TlTmTe2 (R-3m): calculated and measured properties

Density
- calculated, r²SCAN+rVV10: 7.81 g/cm³
- calculated, HSE06+D3: 8.2 g/cm³
- calculated, r2SCAN: 7.65 g/cm³
- calculated, HSEsol: 7.99 g/cm³
- calculated, PBE: 7.56 g/cm³
- experiment: 7.58 g/cm³ (α-NaFeO2 type, X-ray density)